Calculated properties

formula  space group  functional  result
Sc6AlTe2  #189  r2SCAN  shear modulus 41.6 GPa; Young's modulus 105 GPa; Poisson ratio 0.26; density 4.45 g/cm³; hydrostatic bulk modulus 70.6 GPa; universal anisotropy index 0.27
RbFeF4  #123  r2SCAN+U  electron mass (in the ab plane) 34 m_e
YRhIn2  Cmcm  r2SCAN  interband ε2 (3 eV) 15; interband ε2 (5 eV) 8.0
Ba3Cu2PuO9  #12  r2SCAN+U  sizes of spin moments (with spin-orbit coupling, Cu) 0.67 μB; sizes of spin moments (with spin-orbit coupling, Pu) 1.17 μB